We ran r2SCAN on a neutral Zr-on-Hf antisite in HfZrGe2As2 [P4mm] (24-atom cell, from the pure elements) and found that its defect formation energy is -0.32 eV.
We ran PBEsol on the neutral N vacancy in Zr3InN2 [P6_3/mmc, No. 194] (36-site supercell, all Δμ = 0 relative to the elemental phases) and found that its defect formation energy is 3.77 eV.
When a neutral Sn interstitial in Mg4Sn3 [Immm, No. 71] (supercell of 35 atoms, under magnesium-rich conditions) is calculated with r2SCAN, the defect formation energy is 1.68 eV.
We ran r²SCAN+SOC on a neutral Nb-on-V antisite (site 2 of 3) in NbVC [P3m1] (36-atom cell, from the pure elements) and found that its defect formation energy is -0.06 eV.
When a neutral Pb vacancy (next to 1 S) in Pb4SSeTe2 [Pm] (32-atom cell, from the pure elements) is calculated with MACE-MPA-0 (machine-learned potential), the defect formation energy is 1.41 eV.
We ran LDA on a neutral Ag antisite on the K site in K2AgCoH6 [P-3m1, No. 164] (30-site supercell, all Δμ = 0 relative to the elemental phases) (remark: doubtful: it includes the strain energy of another functional's geometry) and found that its defect formation energy is 2.43 eV.
We ran PBEsol on a neutral Cd interstitial in Cd4SSe3 [Pm, No. 6] (32-site supercell, all Δμ = 0 relative to the elemental phases) and found that its defect formation energy is 1.78 eV.
When a neutral Co antisite on the Sn site in La4CoSnBi [P2_1/m, No. 11] (28-site supercell, all Δμ = 0 relative to the elemental phases) is calculated with MACE-MPA-0 (machine-learned potential), the defect formation energy is 3.07 eV.
When the neutral Sc vacancy (site 3 of 3) in Sc8C5 [C2/m, No. 12] (supercell of 26 atoms, under scandium-rich conditions) is calculated with HSE06 (remark: doubtful: it includes the strain energy of another functional's geometry), the defect formation energy is 4.57 eV.
We ran PBEsol on a neutral U antisite on the Cu site in UCu4Al8 [I4/mmm, No. 139] (26-site supercell, all Δμ = 0 relative to the elemental phases) and found that its defect formation energy is 2.75 eV.
When a neutral Pd vacancy (site 5 of 5) in Mg3Pd12Al [P4/mmm] (32-atom cell, from the pure elements) is calculated with PET-OMat-S (machine-learned potential), the defect formation energy is 1.06 eV.
We ran PBEsol on a neutral Ga-on-Pt antisite in RhPt2Ga2 [P-3m1] (45-atom cell, from the pure elements) and found that its defect formation energy is 1.32 eV.
We ran PBEsol on the neutral La vacancy in MgLa2CoC [P4/mmm, No. 123] (30-site supercell, all Δμ = 0 relative to the elemental phases) and found that its defect formation energy is 1.22 eV.
We ran mBEEF on the neutral Sn vacancy (site 1 of 2) in MgIn12Sn3 [P4/mmm, No. 123] (32-site supercell, all Δμ = 0 relative to the elemental phases) (remark: doubtful: it includes the strain energy of another functional's geometry) and found that its defect formation energy is 0.01 eV.
When a neutral Ga antisite on the Mg site (12-fold site) in Mg3ZnGa4 [P-1, No. 2] (32-site supercell, all Δμ = 0 relative to the elemental phases) is calculated with HSE06 (remark: doubtful: it includes the strain energy of another functional's geometry), the defect formation energy is 0.07 eV.
We ran PBEsol on a neutral H interstitial in Cs3H2Br [P-3m1] (24-atom cell, from the pure elements) and found that its defect formation energy is 0.81 eV.
We ran PBEsol on a neutral K interstitial in K2CuBr3 [Pnma] (48-atom cell, from the pure elements) (remark: doubtful) and found that its defect formation energy is 1.02 eV.
We ran PBEsol on a neutral O vacancy (4-fold site) in Ag2In2GeO6 [C2/m] (33-atom cell, from the pure elements) and found that its defect formation energy is 3.29 eV.
We ran PBEsol on the neutral Zr vacancy in Sc3ZrN4 [Cmmm, No. 65] (32-site supercell, all Δμ = 0 relative to the elemental phases) and found that its defect formation energy is 6.26 eV.
We ran HSE06 on a neutral Nb antisite on the Pd site in Zr2NbPd [P4/mmm, No. 123] (32-site supercell, all Δμ = 0 relative to the elemental phases) (remark: doubtful: it includes the strain energy of another functional's geometry) and found that its defect formation energy is 2.38 eV.
When a neutral Sr vacancy in SrB2PbO6 [R-3] (40-atom cell, from the pure elements) is calculated with r2SCAN, the defect formation energy is 11.57 eV.
When the neutral Zr vacancy (site 2 of 2) in Zr3Pt4Sb4 [I-42m, No. 121] (33-site supercell, all Δμ = 0 relative to the elemental phases) is calculated with HSE06 (remark: doubtful: it includes the strain energy of another functional's geometry), the defect formation energy is 5.12 eV.
We ran HSE06 on the neutral Sn vacancy (site 5 of 6) in Si7GeSn6 [Imm2, No. 44] (28-site supercell, all Δμ = 0 relative to the elemental phases) (remark: doubtful: it includes the strain energy of another functional's geometry) and found that its defect formation energy is 2.01 eV.
We ran r2SCAN on a neutral Cd vacancy in MgCdZn4S6 [R3] (48-atom cell, from the pure elements) and found that its defect formation energy is 4.51 eV.